Calculated properties

| Crystal | Symmetry | Method | Theoretical minimum vertical gap between the valence and conduction bands [eV] | Theoretical fundamental gap including spin–orbit effects [eV] |
|---|---|---|---|---|
| Cd2Si3Se8 | P-4 | DFT-HSE06 | 2.80 | 2.79 |